First-principles data

SG4 predicts that a neutral boron interstitial defect in monoclinic Pt2Cu3Al4 [P2/m, No. 10] (36-atom supercell) has a density of states within about 0.4 eV of the Fermi energy of 0.357 states/eV per atom.

r²SCAN gives NbC [P-6m2] a density of states within about 0.4 eV of the Fermi energy of 0.718 states/eV per atom, a shear modulus (VRH average) of 95.42 GPa, a Young's modulus (Voigt–Reuss–Hill average) of 257.0 GPa, an elastic stiffness coefficient c11 of 475.3 GPa, an elastic stiffness coefficient c12 of 168.6 GPa and an elastic stiffness coefficient c13 of 134.5 GPa. Measurements on NbC (B1, Fm-3m) find a shear modulus of 188 GPa (300 K). Measurements on NbC (Fm-3m) find a Young's modulus of 580 GPa.

HSE gives a (10-10) slab of trigonal Cu4Al [P-3m1, No. 164] (9.1 Å thick film) a calculated E_gap of 0.00 eV.

Stillinger-Weber (force field) predicts that tetragonal ordered Cd0.2Zn0.8S0.6Se0.4 [I-4m2, No. 119] has a cell volume per atom of 21.9 Å3/atom.